optB88-vdW//rev-vdW-DF2 gives the reaction CHCHO* → HCO* + CH* on Ni(111) (remark: the same calculation in rev-vdW-DF2 missed its lab check) an activation barrier from the adsorbed reactant of 0.82 eV. r2SCAN+rVV10//rev-vdW-DF2 predicts that the decomposition of the AlO adsorbate to Al and O adatoms on ruthenium (0001) (remark: the same calculation in rev-vdW-DF2 missed its lab check) has an activation barrier from the adsorbed reactant of 0.42 eV. optB88-vdW//rev-vdW-DF2 gives cyclo[CCCHCHCHCHCHCH]* isomerization to CHCHCHCHCCCHCH* over Si-terminated IrSi(011) (indexed with b < a < c) (remark: the same calculation in rev-vdW-DF2 missed its lab check) an activation barrier from the adsorbed reactant of 1.26 eV. r2SCAN+rVV10//rev-vdW-DF2 predicts that scission of surface-bound CHNH2 into surface-bound NH2 and CH on the Al/Sc termination of Al3Sc(111) (remark: the same calculation in rev-vdW-DF2 missed its lab check) has an activation barrier from the adsorbed reactant of 1.20 eV. optB88-vdW//rev-vdW-DF2 predicts that the reaction SiIN(CH3)2* → N(CH3)2* + SiI* on Si/Ti-terminated C54-TiSi2(131) (axes a < b < c) (remark: the same calculation in rev-vdW-DF2 missed its lab check; a bond is so stretched that an adsorbate may be little more than its pieces; the barrier may be far too high, as the path may not begin at the reactant's lowest pose) has an activation barrier from the adsorbed reactant of 1.75 eV. RPBE//rev-vdW-DF2 predicts that the reaction AlH2(N(CH3)2)* → AlH(N(CH3)2)* + H* on Al-terminated θ-CuAl2(001) has an activation barrier from the adsorbed reactant of 0.78 eV and an energy of the transition state relative to the gas-phase reactant of -0.64 eV. rev-vdW-DF2 predicts that CH2CHNH(ads) → CH2CHN(ads) + H(ads) on NiAl(110) with mixed Al/Ni termination (remark: this method missed its lab check) has an activation barrier from the adsorbed reactant of 1.13 eV. optB88-vdW//rev-vdW-DF2 predicts that scission of surface-bound SiH2N(CH3)2 into surface-bound N(CH3)2 and SiH2 on the Ni/Si termination of NiSi(111) (remark: the same calculation in rev-vdW-DF2 missed its lab check) has an activation barrier from the adsorbed reactant of 0.64 eV. optB88-vdW//rev-vdW-DF2 predicts that Rh(CH2CHCH2)3* dissociation to Rh(CH2CHCH2)2(CH2CHCH)* + H* on H/Rh(111) with an initial coverage of 5.1 H atoms/nm² (1.57 nm² of surface per periodic cell) (remark: the same calculation in rev-vdW-DF2 missed its lab check on clean surfaces' barriers) has an activation barrier from the adsorbed reactant of 0.72 eV and an energy of the transition state less that on the clean surface, both relative to the gas of -0.01 eV. r2SCAN+rVV10//rev-vdW-DF2 gives dissociation of adsorbed CNH into CN* and H* on Si-terminated t-MoSi2(112) (tetragonal) (remark: the same calculation in rev-vdW-DF2 missed its lab check) an activation barrier from the adsorbed reactant of 1.30 eV. RPBE//rev-vdW-DF2 predicts that the surface reaction cyclo[CCH(O)CH2CH2CCHCH2CH2](ads) → cyclo[CCH(O)CH2CH2CCHCH2CH](ads) + H(ads) on Ir(111) has an activation barrier from the adsorbed reactant of 0.23 eV. RPBE//rev-vdW-DF2 gives CHCHO* dissociation to CHCO* + H* at the (110) surface of tungsten an activation barrier from the adsorbed reactant of 0.51 eV.